Computed values

| compound | case | functional | remark | result |
|---|---|---|---|---|
| dangling bond on a Ge atom back-bonded to two Ge and one Si, near the interface between SiO2 and unstrained Si0.25Ge0.75(001) | 0.5 Å into the Si0.25Ge0.75 from interface 2, total charge 0, reaction: Ge• + HCl → Ge-Cl + H | HISS | one path at one site in one model; the released atom ends up bonded, not free; an end point may not be fully relaxed; more than one step, with one saddle converged; the path dips below its start; the reactants have a lower arrangement; not checked against measurements | E_TS − E_IS 0.44 eV |
| germanium dangling bond with two Si back-bonds and one Ge back-bond near the SiO2/Si0.5Ge0.5(001) interface, Si0.5Ge0.5 relaxed | 0.5 Å into the Si0.5Ge0.5 from interface 2, total charge 0, reaction: Ge-H + H2O → Ge-OH + H2 | r²SCAN+rVV10 | one path at one site in one model; not checked against measurements | E_TS − E_IS 2.18 eV |
| undercoordinated As with one dangling bond, two bonds to Ga and one to Al near the interface of Al2O3-capped, As-terminated GaAs(001) | 1.0 Å into the GaAs from interface 2, the lower As-terminated (001) face of GaAs against Al2O3, total charge 0, reaction: As-H + H2O → As-OH + H2 | r²SCAN | one path at one site in one model; more than one step, with one saddle converged; not checked against measurements | E_TS − E_IS 2.67 eV; reverse activation energy 2.90 eV |
| dangling bond of Si3≡Si• type near the Si(001)/SiO2 interface | 0.7 Å into the Si from interface 2, total charge 0, reaction: Si-F + H2O → Si-OH + HF | HSE06 | one path at one site in one model; not checked against measurements | E_TS − E_IS 1.15 eV; reverse activation energy 0.93 eV; energy of reaction (final minus initial state) 0.21 eV |
| near-interface O vacancy in GeO2/Ge(001) | 5.1 Å into the amorphous GeO2 from interface 2, total charge 0, reaction: Ge-Ge + HF → Ge-F + H-Ge | HSE06 | one path at one site in one model; may include a change elsewhere in the stack; not checked against measurements | E_TS − E_IS 1.10 eV; reverse activation energy 1.98 eV; energy of reaction (final minus initial state) -0.89 eV |
| As3≡Ga• dangling bond near the Al2O3/In0.5Ga0.5As(110) interface | 1.2 Å into the In0.5Ga0.5As from interface 1, the upper (110) face of In0.5Ga0.5As against Al2O3, total charge 0, reaction: Ga-H → bare Ga + H in a nearby bond | HISS | one path at one site in one model; the bonds that change differ from those named; an end point may not be fully relaxed; not checked against measurements | E_TS − E_IS 1.71 eV; reverse activation energy 0.48 eV; energy of reaction (final minus initial state) 1.23 eV |
| N dangling bond (backed by two Si and one Al) near the interface of Si3N4 on the polar faces of Al0.25Ga0.75N | 1.2 Å into the amorphous Si3N4 from interface 1, the metal face, (0001), of Al0.25Ga0.75N against Si3N4, total charge 0, reaction: N-H → bare N + H on a nearby anion | RPBE | one path at one site in one model; not checked against measurements | E_TS − E_IS 0.52 eV; reverse activation energy 0.61 eV; energy of reaction (final minus initial state) -0.10 eV |
| near-interface oxygen vacancy in a-Al2O3/a-SiO2 | 0.5 Å into the amorphous SiO2 from interface 1, total charge 0, reaction: the O vacancy + H2 → 2 H on its cations | HISS | one path at one site in one model; not checked against measurements | E_TS − E_IS 2.54 eV; reverse activation energy 2.98 eV; energy of reaction (final minus initial state) -0.45 eV |
| an N vacancy near the interface of Al2SiO5 on GaN(0001) | 0.8 Å into the GaN from interface 2, the N face, (000-1), of GaN against Al2SiO5, total charge +1, reaction: among the atoms of the N vacancy + H2, a step that breaks Ga-H and Si-H and forms Ga-H and Si-H | HSE06 | one path at one site in one model; a more direct path may be much lower; not checked against measurements | E_TS − E_IS 0.99 eV; reverse activation energy 0.99 eV |
| As3≡Ga• dangling bond near the HfO2/GaAs(110) interface | 1.0 Å into the GaAs from interface 1, the upper (110) face of GaAs against HfO2, total charge +1, reaction: Ga-H + H in a bond of the channel → bare Ga + H2 | r²SCAN | one path at one site in one model; the bonds that change differ from those named; not checked against measurements | E_TS − E_IS 0.49 eV; reverse activation energy 0.70 eV; energy of reaction (final minus initial state) -0.20 eV |
| V_O near the interfaces of SiO2 on polar-terminated GaN | 2.8 Å into the amorphous SiO2 from interface 2, the N face, (000-1), of GaN against SiO2, total charge 0, reaction: Si-Si + H2 → Si-H + H-Si | HISS | one path at one site in one model; not checked against measurements | E_TS − E_IS 1.08 eV; reverse activation energy 3.28 eV; energy of reaction (final minus initial state) -2.19 eV |
| dangling bond of Ge3≡Ge• type near the Ge(001)/Al2O3 interface | 0.7 Å into the Ge from interface 1, the upper (001) face of Ge against Al2O3, total charge 0, reaction: Ge-H + H2O → Ge-OH + H2 | r²SCAN | one path at one site in one model; an end point may not be fully relaxed; more than one step, with one saddle converged; the path dips below its start; not checked against measurements | E_TS − E_IS 1.12 eV |
| vacant O site near the boundary between non-crystalline HfO2 and non-crystalline SiO2 (model 2) | 5.3 Å into the amorphous SiO2 from interface 1, total charge 0, reaction: Si-Si + H2O → Si-OH + H-Si | RPBE | one path at one site in one model; not checked against measurements | E_TS − E_IS 0.92 eV; reverse activation energy 2.34 eV; energy of reaction (final minus initial state) -1.43 eV |
| Si dangling bond back-bonded to three C atoms near the SiO2/4H-SiC(1-100) interface | 0.2 Å into the 4H-SiC from interface 1, total charge 0, reaction: Si• + H2O → Si-OH + H | HISS | one path at one site in one model; not checked against measurements | E_TS − E_IS 1.41 eV |
| O monovacancy close to the am-SiO2/beta-Ga2O3(-201) heterointerface | 0.4 Å into the amorphous SiO2 from interface 1, total charge 0, reaction: the O vacancy + H2 → 2 H on its cations | RPBE | one path at one site in one model; not checked against measurements | E_TS − E_IS 0.45 eV; reverse activation energy 2.52 eV; energy of reaction (final minus initial state) -2.07 eV |
| dangling bond of Si3≡Si• type near the Si(001)/HfSiO4 interface | 0.6 Å into the Si from interface 1, the upper (001) face of Si against HfSiO4, total charge +1, reaction: Si-H + H on an anion → bare Si + H2 | r²SCAN | one path at one site in one model; the H2 is bound to the site; the reactants have a lower arrangement; the same calculation in HSE06 missed its lab check | E_TS − E_IS 0.53 eV; energy of reaction (final minus initial state) 0.45 eV |